DFT results

Nb6TaMo in Cmcm by LDA -> DOS near EF (about ±0.4 eV) 1.260 states/eV per atom
Bi2In3Ca in C2/c, no. 15 by r2SCAN -> formation energy -0.27 eV atom⁻¹
Y4PoTe3 in Pm-3m, no. 221 by PBEsol -> calculated electronic band gap 0.00 eV
FeNaFr2Cl6 in Fm-3m, no. 225, point defect Mg(Fe), 1-in-4 replacement by r2SCAN+rVV10 (remark: doubtful: it includes the strain energy of another functional's geometry) -> energy of substitution -1.28 eV
SrO3 in Aea2, (100) surface, 11.7 Å film by PBEsol -> γ_surf 0.50 J/m2
Zn2Pd2Zr, film with its surfaces parallel to the (100) planes, approximately 11 Å thick, indexed in the ordered unit cell, with Au on the outermost Pd sites by PBEsol -> DOS near EF (about ±0.2 eV) 0.687 states/eV per atom
Al3PdY3Si2, film with its surfaces parallel to the (10-10) planes, approximately 12 Å thick, indexed in the ordered unit cell, with Lu on the outermost Y sites by HSE06 -> DOS near EF (about ±0.2 eV) 0.203 states/eV per atom
RaIrPtSe6 in P312 by PBEsol -> mean atomic volume 28.8 Å3/atom
PbGe4O9 in C2, no. 5, neutral point defect V(O) (site 2 of 5), 28 atoms/cell by r2SCAN -> mean outward relaxation of the nearest neighbours around the defect -0.111 Å, maximum atomic displacement in the host lattice 0.390 Å
Bi6Se4S2Te3 in Cm, no. 8 by HSE06+D3 -> density ρ 7.414 g/cm3, mean distance to the closest neighbouring atom 2.915 Å, cell length a 7.237 Å, lattice parameter b 12.54 Å, cell length c 10.24 Å, cell angle beta (conventional cell) 103.6 deg
AlCo2Mn in P4/mmm, no. 123, neutral point defect Co(Al), 32 atoms/cell by PBEsol -> DOS near EF (about ±0.4 eV) 0.647 states/eV per atom, spin polarization near EF 34.94 %, cell spin magnetic moment 37.11 μ_B, largest local magnetic moment (spin contribution) 2.700 μ_B
Ga2Rh2Y, film with its surfaces parallel to the (100) planes, with a thickness of about 8 Å, orientation given in the ordered crystal's own axes by PBEsol -> work function φ 4.05 eV